Computed values

Ba2HfS2Te2 [I4/mmm, no. 139] / HSE06 with spin–orbit coupling / electrical conductivity per relaxation time σ/τ of the undoped material at 300 K: 3.9e-05 ×10¹⁸ per Ω m s / electrical conductivity per relaxation time σ/τ of the undoped material at 600 K: 0.022 ×10¹⁸ per Ω m s / electrical conductivity per relaxation time σ/τ of the undoped material at 900 K: 0.23 ×10¹⁸ per Ω m s